formula	symmetry	system	method	remark	result
tetragonal Ag₂AuAsS₄	I4̄, no. 82	conduction electrons	r2SCAN + spin-orbit coupling	The undoped crystal's own electrons and holes change the coefficient by 10 μV/K or more up to 10¹⁸ per cm³ at 600 K and up to 10¹⁹ at 900 K, and the second set's often at heavier doping and lower temperature too. Those values hang on the gap, and on giving electrons and holes the same relaxation time. r2SCAN usually makes a gap too narrow. HSE06 gives these bands a gap of 0.83 eV	Seebeck coefficient at 900 K (doping 1e+18 per cm³) -89 μV/K; Seebeck coefficient at 900 K (doping 1e+19 per cm³) -110 μV/K; Seebeck coefficient at 900 K (doping 1e+20 per cm³) -95 μV/K
vacancy-ordered double perovskite Cs₂TiCl₆	-	temperature: 300 K	r2SCAN+rVV10	-	cubic forces at classical thermal displacements percent of harmonic 22; four phonon percent of heat carrying phonons scattering 16; tunnelling percent of conductivity 12